Calculated properties

Compound & Functional & R2SCAN gap with the coupling [eV] \\
\hline
2H-LiS$_{2}$Ta & r²SCAN+SOC & 0.84 \\